Simulation summary

PBEsol+D3 run on GaAl3O6 (R-3), R-3 order with 12% unlike pairs (remark: doubtful: it includes the strain energy of another functional's geometry) finished: energy relative to the ordered R3 structure = 1.676 meV per atom
optB88-vdW run on Sc2InGaO6 (R32), R32 order with 100% unlike pairs (remark: doubtful: it includes the strain energy of another functional's geometry) finished: energy relative to the ordered R3 structure = 24.60 meV per atom